Calculated properties

[r²SCAN] orthorhombic La4O4Se3 (Amm2): largest linear electro-optic coefficient = 10.3 pm/V, maximum electro-optic figure of merit n³r = 310 pm/V, maximum n³r/ε with ε along the applied field = 23.4 pm/V
[r2SCAN and r2SCAN+rVV10] monoclinic TlSbP2S6 (P21): largest linear electro-optic coefficient = 10.5 pm/V, maximum electro-optic figure of merit n³r = 165 pm/V, maximum n³r/ε with ε along the applied field = 12.6 pm/V